{"compound": "m-Hf0.5Zr0.5O2 (space group P21/c) with substitutional Al at 6.25% and Sc at 6.25% of cation sites plus charge-compensating vacancies at 3.12% of O sites", "system": "fully relaxed, single Hf14Zr14Al2Sc2O62 SQS", "method": "PBEsol", "remark": "not checked against measurements", "average high-frequency dielectric constant ε_∞": 4.99}
{"compound": "the reaction 3 Al3Ti(s) + Al(CH3)3(g) → 3 TiC(s) + 10 Al(s) + 9/2 H2(g)", "method": "r2SCAN+rVV10//rev-vdW-DF2", "remark": "this method missed its lab check, putting depositions too far uphill", "ΔE_elec of reaction [eV]": 0.46, "reaction free energy ΔG(T = 200 °C, p_i = 1 bar for each gas) [eV]": -2.05, "reaction free energy ΔG(T = 300 °C, p_i = 1 bar for each gas) [eV]": -2.40, "reaction free energy ΔG(T = 400 °C, p_i = 1 bar for each gas) [eV]": -2.76}
{"compound": "Zr2Ag", "space_group": "I4/mmm", "method": "PBEsol + Boltzmann transport with electron-phonon scattering", "remark": "the same calculation in r2SCAN missed its lab check on Hall coefficients for a constant mean free path", "low-field Hall coefficient R_0 for H ∥ a at T = 295 K [×10⁻¹⁰ m³/C]": 3.31, "low-field ordinary R_H (295 K, H ∥ c) [×10⁻¹⁰ m³/C]": 0.529, "ordinary ⟨R_H⟩ (295 K, B → 0, orientation average) [×10⁻¹⁰ m³/C]": 2.39, "μ_Hall (295 K, e-ph scattering only, from direction-averaged quantities) [cm² V⁻¹ s⁻¹]": 8.9}
{"compound": "transition state for diffusion of H into the stepped Mo(321) surface", "system": "H coverage 14.4 nm⁻² (8 per cell), least strongly bound atom between its lowest-energy surface and subsurface (depth ≤ 2.15 Å) sites, others stay on the surface", "method": "rev-vdW-DF2", "lower of the two H vibrational frequencies perpendicular to the path (host atoms fixed) [cm⁻¹]": 1428, "H local vibrational mode (LVM) frequency, higher of two normal to the migration path, host frozen [cm⁻¹]": 1934}
{"compound": "Nb–N bond cleavage in NbO(OH)2-NHNbO(OH)2 (a cluster model of an oxidized niobium nitride surface) by HCl in aqueous solution", "system": "3 extra explicit H2O, [preassociated etchant] = 1 M, via initial coordination of the entering group to the metal", "method": "r2SCAN-D4/SMD//B3LYP-D4", "remark": "this method missed its lab check; includes the metal's uptake of water; the metal may hold too few waters; forms with a further bridge, which can be much lower, were left out", "Gibbs free energy of the reactant complex relative to the separated reactants at 25 °C [kJ/mol]": -74.1, "ΔG‡(TS1) vs. separated reactants (Nb–Cl formation, 25 °C) [kJ/mol]": -49.2, "ΔG of the intermediate vs. separated reactants (bond intact, new ligand other than H2O on the metal, 25 °C) [kJ/mol]": -77.2, "Gibbs free energy change from the separated reactants to the product complex at 25 °C [kJ/mol]": -119.7}
{"compound": "amorphous Si3N4 with 4.3 NH2 and 4.3 NH per nm²", "system": "reaction N-H* + Ru(tmm)(CO)3 → N-Ru(CO)3(tmm·H)* (Ru(tmm)(CO)3 = tricarbonyl(trimethylenemethane)ruthenium) at a full inhibitor layer of methanesulfonic acid (bound by MeSO3H + NH2* → CH3SO3* + NH3; 3.4 per nm²), 1.16 nm² cell", "method": "ωB97M-V//r2SCAN+rVV10", "remark": "not checked against measurements; its edge-sharing tetrahedra may be unusually reactive; one patch of a glass that a learned potential made; the slab has a lower form", "ΔE_rxn (separated reactants → adsorbed products) [eV]": 0.75}
{"compound": "the reaction AlH3Cl* → AlH2Cl* + H* on W(110)", "method": "harmonic transition-state theory on RPBE//rev-vdW-DF2", "log10 k_f(200 °C) in s⁻¹": 12.8, "log10 k_f(300 °C) in s⁻¹": 12.9, "log10 k_f(400 °C) in s⁻¹": 12.9, "log10 of the backward rate constant in site⁻¹ s⁻¹ at 300 °C and unit coverages": 10.4}
{"compound": "gas-phase dissociative electron attachment e⁻ + PH(tBu) → P(tBu)⁻ + H", "method": "r2SCAN-D4//ωB97X-D3(BJ)", "remark": "not checked against measurements", "0 K thermochemical threshold energy [eV]": 2.39}
{"compound": "diamond cubic Si", "space_group": "Fd-3m", "system": "interstitial Zr, charge +2, spin 1, about C3v symmetry, nucleus: Si with 4 Si at 2.35 to 2.36 Å, 5.97 Å from the atom with the most spin, mean of 3 alike", "method": "HSE06", "remark": "the isotropic part lacks core polarization", "²⁹Si principal hyperfine coupling constant (smallest in magnitude) [MHz]": -5.34, "²⁹Si hyperfine parameter A_2 (principal values ordered by magnitude) [MHz]": -5.38, "silicon-29 hyperfine interaction along the principal axis of strongest coupling [MHz]": -6.23}
{"compound": "HfO2", "space_group": "P2_1/c", "system": "baddeleyite form with β = 100° and a < b < c, compressive strain applied along [010], remaining strain components free to relax", "method": "r2SCAN", "remark": "not checked against measurements; in r2SCAN an instability sets in before the peak", "normalised ideal strength σ_id/E": 0.098}
{"compound": "wurtzite AlN", "system": "Bi on Al's site, charge +2, no free-carrier scattering, 1e20 defects/cm³", "method": "HSE06 (partly with r2SCAN force constants) + T-matrix and Boltzmann transport", "remark": "the same calculation in r2SCAN missed its lab check on dopants that give free carriers; from a small supercell, whose images affect the defect strongly", "average phonon-defect scattering rate at 2 THz due to the mass difference only [ns⁻¹]": 11, "average phonon-defect scattering rate at 3 THz due to the mass difference only [ns⁻¹]": 270, "average phonon-defect scattering rate at 4 THz due to the mass difference only [ns⁻¹]": 430, "average phonon-defect scattering rate at 6 THz due to the mass difference only [ns⁻¹]": 79, "average phonon-defect scattering rate at 8 THz due to the mass difference only [ns⁻¹]": 57, "average phonon-defect scattering rate at 12 THz due to the mass difference only [ns⁻¹]": 77}
{"compound": "substitutional S on the Co site at the Σ3 (112)[1-10] symmetric tilt grain boundary in CoSi2 (fluorite structure)", "system": "one impurity atom per 1.04 nm²", "method": "RPBE", "remark": "not checked against measurements; the fracture surfaces are metastable", "Rice-Wang ΔW_sep per solute, most favorable free-surface site on either side of the fracture (< 0 embrittling) [eV]": -2.91}
{"compound": "rutile GeO2", "system": "H_i-V_Ge complex, charge -2, spin 1/2, about Cs symmetry, nucleus: Ge with 6 O at 1.76 to 1.97 Å, 1.91 Å from the atom with the most spin", "method": "DD-PBE0 on HSE06 geometries", "remark": "the isotropic part lacks core polarization", "⁷³Ge Fermi contact hyperfine interaction [MHz]": 10.2, "⁷³Ge anisotropic hf coupling A_aniso (A∥ = A_iso + 2A_aniso) [MHz]": 0.34}
{"compound": "H2O loss from the weakly bound gas-phase complex Ni(CO)2(OH2)⁻ to give Ni(CO)2⁻", "method": "ωB97M-V//ωB97X-D3(BJ)", "remark": "not checked against measurements; the double hybrid and the other functionals disagree", "ΔE of dissociation at 0 K [eV]": 0.42}
{"compound": "Si_Al substitution at the CSL Σ7 (321)[-111] symmetric tilt boundary in RuAl (CsCl structure)", "system": "one impurity atom per 1.00 nm²", "method": "r2SCAN", "remark": "not checked against measurements", "minimum segregation energy over all sites, relative to a substitutional site in bulk RuAl (negative if bound) [eV]": -0.24}
{"compound": "a-SiO2 with an OH site density of 4.1 sites/nm²", "system": "reaction O-H* + HfCp2Me2 → O-Hf(C5H5)2Me* + CH4 (HfCp2Me2 = bis(cyclopentadienyl)dimethylhafnium) at a full inhibitor layer of (dimethylamino)trimethylsilane (bound by SiMe3(NMe2) + H* → SiC3H9* + C2H7N; 2.8 per nm²), 1.45 nm² of surface per supercell", "method": "optB88-vdW//r2SCAN+rVV10", "remark": "not checked against measurements; from a constrained structure, not a true saddle; one patch of a glass that a learned potential made; the slab has a lower form; the true top may be higher", "E_TS relative to the separated reactants [eV]": 1.77, "activation barrier from the adsorbed state [eV]": 2.57, "change in transition-state energy on inhibition, inhibited minus uninhibited, most favourable site on each surface [eV]": 2.83}
{"compound": "Ga vacancy near the interface of Al2O3 on GaN(0001)", "system": "GaN (0001) Ga-face against Al2O3, interface 1, 6.1 Å into GaN, site bonded to 4 N", "method": "HISS", "remark": "one site in one model; shallow levels aren't counted; the defect moves or rebonds away from this site; a broken-symmetry spin state", "energetically favoured charge state with E_F at the top of the GaN valence band [e]": 4, "thermodynamically stable charge state at E_F = E_CBM in GaN [e]": -3}
{"compound": "gaseous SeH(OEt)", "system": "name: ethoxohydridoselenium", "method": "ωB97M-V without VV10//ωB97X-D3(BJ)", "permanent electric dipole moment [D]": 1.42}
{"compound": "amorphous InGaZnO4 (cooled at 270 K/ps)", "system": "Ga atom (bonded to 5 O; 3.77 Å from the defect) at an O vacancy holding two H (charge +2; as one H on metal and a hydroxyl; the missing O was bonded to 3 Zn; nearest metals Zn at 1.8 Å, Zn at 2.2 Å, Zn at 2.5 Å, Zn at 3.2 Å and In at 3.7 Å)", "method": "r2SCAN", "remark": "such values missed their lab check; a learned potential made the glass", "⁷¹Ga QCC (C_Q) [MHz]": -27.1, "quadrupolar asymmetry": 0.84}
{"compound": "single W adatom on monolayer h-BN", "method": "transition-state theory on PBEsol", "remark": "the same calculation in r2SCAN+rVV10 missed its lab check on barriers; the prefactor is assumed, and may be tenfold off; only a scale, as the barrier is under 3 kT", "per-path rate constant for hopping in the lowest-barrier direction at 25 °C [s⁻¹]": 1.5e+12, "per-path rate constant for hopping in the lowest-barrier direction at 100 °C [s⁻¹]": 2.5e+12, "per-path rate constant for hopping in the lowest-barrier direction at 250 °C [s⁻¹]": 4.9e+12, "per-path rate constant for hopping in the lowest-barrier direction at 400 °C [s⁻¹]": 7.5e+12}
{"compound": "Zr in place of Hf at the 180° domain wall on (100) in polar orthorhombic (Pca21) HfO2", "system": "with the tetragonal pattern kept and the polar layers in register, charge 0, defect at (0, 0, 0) of the non-polar parent's cell, one defect per 51 Å² of wall", "method": "r2SCAN on r2SCAN+rVV10 geometries", "remark": "not checked against measurements", "abs(E_domain 1 − E_domain 2) of the defect [eV]": 0.001}
{"compound": "cyclo[CH2CH2CH2CH2CH]* ⟶ cyclo[CH2CH2CH2CHCH]* + H* on NbSi2(10-12) with Si termination", "method": "RPBE//rev-vdW-DF2", "remark": "not checked against measurements", "energy of reaction with all species adsorbed separately [eV]": 0.41}
{"compound": "proton dissociation step [Au(NH3)2(H2O)2]^3+ <=> [Au(NH3)2(OH)(H2O)]^2+ + H^+ in water", "method": "r2SCAN-D4/SMD//B3LYP-D4 with no outer waters and a literature proton hydration energy", "remark": "the same calculation in ωB97M-V/SMD missed its lab check; the method's mean absolute error on like measurements is 4.0 log units", "dissociation constant (pKa, 25 °C)": -12.4}
{"compound": "reaction 1/3 Al(C2H5)3(g) + IrCl(CO)3(g) → Ir(s) + 1/3 AlCl3(g) + 1/2 C2H4(g) + 1/2 C2H6(g) + 3 CO(g)", "method": "RPBE//rev-vdW-DF2", "remark": "this method missed its lab check, putting depositions too far uphill", "ΔE_elec of reaction [eV]": 1.04, "reaction free energy ΔG(T = 200 °C, p_i = 1 bar for each gas) [eV]": -1.03, "reaction free energy ΔG(T = 300 °C, p_i = 1 bar for each gas) [eV]": -1.43, "reaction free energy ΔG(T = 400 °C, p_i = 1 bar for each gas) [eV]": -1.81}
{"compound": "clean (100)-oriented TiN surface", "system": "reaction WCl5 → WCl4* + Cl* at a full inhibitor layer of acetylacetone (enol) (bound by Hacac → C5H7O2* + ½ H2; 3.4 per nm²), surface cell area 1.78 nm², p = 10 Pa", "method": "transition-state theory on r2SCAN+rVV10", "remark": "not checked against measurements; each molecule is taken to wait as the bound ion; the adsorbed precursor is ionized, so this holds only at about one per cell; with estimated vibrations", "log10(ν / s⁻¹) of the reaction out of the adsorbed state at 400 °C": 10.6, "log10 of the surface reaction rate constant relative to the adsorbed state, k in s⁻¹, T = 400 °C": -1.1}
{"compound": "amorphous indium gallium zinc oxide with an atomic ratio of In:Ga:Zn = 5:1:3", "system": "Zn atom (bonded to 4 O; 3.23 Å from the defect) at an O vacancy holding one H (charge +1; as H on metal; the missing O was bonded to 1 Ga and 2 Zn; nearest metals Ga at 1.8 Å, Zn at 2.0 Å, Zn at 2.3 Å, Zn at 2.9 Å and Zn at 3.2 Å)", "method": "r2SCAN", "remark": "not checked against measurements; a learned potential made the glass; without the cell's charged background, about 0.2 eV higher per unit of positive charge; with the core hole its sign may differ", "initial-state zinc 1s core-electron binding energy minus its mean value in the film without defects [eV]": 0.16, "initial-state Zn 1s core-level binding energy shift relative to the same atom in the defect-free structure [eV]": -0.02}
{"compound": "amorphous In-Zn oxide (In:Zn = 5:1)", "system": "In atom (bonded to 5 O at 2.06 to 2.31 Å), defect-free, quenched sample 2", "method": "LAK on r2SCAN geometries", "remark": "such values missed their lab check, which had only other elements; a learned potential made the glass", "QCC C_Q for In-115 [MHz]": 200}
{"compound": "gas-phase reaction SiH2Cl2 + (CH3)2NNH2 → SiH2ClNHN(CH3)2 + HCl", "method": "ωB97M-V//ωB97X-D3(BJ)", "κ_Eck at 100 °C for the highest-lying TS": 1, "κ_Eck at 200 °C for the highest-lying TS": 1, "κ_Eck at 300 °C for the highest-lying TS": 1, "κ_Eck at 400 °C for the highest-lying TS": 1}
{"compound": "Al2Sc", "space_group": "Fd-3m", "system": "Sc_Al", "method": "RPBE + dilute-defect thermodynamics", "remark": "not checked against measurements", "low-T effective defect formation energy, E_f^eff, for the on-stoichiometry crystal [eV]": 1.39}
{"compound": "Al", "space_group": "Fm-3m", "system": "intrinsic stacking fault (ISF) on (111), biaxially stretched by 2% in the plane", "method": "RPBE on r2SCAN geometries", "remark": "not checked against measurements", "fault energy per unit area [mJ/m²]": 122}
{"compound": "aqueous [VCl(OH)2(H2O)3]", "system": "octahedral, triplet", "method": "ωB97M-V/SMD//B3LYP-D4 with no outer waters", "Wiberg index W_V–Cl": 0.46, "bond order between vanadium and coordinated OH⁻ from Wiberg analysis": 0.76, "lowest Wiberg index between vanadium and an aqua ligand": 0.22, "maximum V–OH₂ Wiberg bond index": 0.24}
{"compound": "reaction between adsorbed cyclopentadienyl and an adsorbed oxygen atom on ruthenium (10-15) giving cyclo[CCHCHCHCH] and OH (both adsorbed)", "method": "optB88-vdW//rev-vdW-DF2", "remark": "the same calculation in rev-vdW-DF2 missed its lab check", "barrier height from the separately adsorbed reactants [eV]": 1.61}